Computed values

YScCTe (space group P6_3mc) | DFT-PBEsol | energy of formation: -0.9 eV/atom